{"formula": "BaYFe2O5", "sg": "P4/mmm", "xc": "r2SCAN+U", "mn* parallel to the (001) plane [m_e]": 9.1, "me*[001] [m_e]": 5.7}
{"formula": "C8H8Br2O2", "sg": "P21/c", "xc": "r2SCAN+rVV10", "electron effective mass at 12° from the normal to the bc plane [m_e]": 1.1, "effective electron mass in the b direction [m_e]": 1.9, "electron mass 12° off the c-axis [m_e]": 19}
{"formula": "Ca5Te4S", "sg": "Immm", "xc": "r2SCAN+rVV10", "effective electron mass in the b direction [m_e]": 0.33, "electron effective mass along [100] [m_e]": 0.42, "me*[001] [m_e]": 0.58}
{"formula": "C13H22SSi2", "sg": "P-1", "xc": "r2SCAN+rVV10", "me* (13° from c*) [m_e]": 2.0, "electron effective mass me* (9° off the b-axis) [m_e]": 5.2, "electron effective mass at 22° from the normal to the bc plane [m_e]": 15}
{"formula": "C14H13N5OZn", "sg": "P-1", "xc": "r2SCAN+rVV10", "effective electron mass at 10° to the [10−1] direction [m_e]": 1.5, "electron effective mass m* along a direction tilted 13° from the reciprocal axis b* [m_e]": 3.5, "electron effective mass at 22° from the normal to the bc plane [m_e]": 11}
{"formula": "Li2AgBiCl6", "sg": "R3", "xc": "r2SCAN", "mn* parallel to the (001) plane [m_e]": 0.76, "me*[001] [m_e]": 1.8}
{"formula": "RbPaBr5", "sg": "C2/c", "xc": "r2SCAN+rVV10", "me*[001] [m_e]": 4.9}
{"formula": "LiSbO2", "sg": "P21/c", "xc": "r2SCAN+rVV10", "me* at 2° from a [m_e]": 0.57, "me* (2° from c*) [m_e]": 1.1, "effective electron mass in the b direction [m_e]": 22}